| Compound | System | Functional | Remark | Mo Bader charge (ground state) [e] | Q_Bader of Mo (final state, incl. core-hole charge) [e] |
|---|---|---|---|---|---|
| Mo(110) (clean surface) | surface Mo atom (bonded to 10 Mo, and to O of the adsorbate; 0.1 Å above the adsorbate-free surface's top heavy atom) beside the adsorbed product of the step CoCp(CO)2 → Co(C5H5)(CO)* + CO*, coverage 0.89 per nm² | r²SCAN on r²SCAN+rVV10 geometries | the product may have lower forms | 0.20 | -0.23 |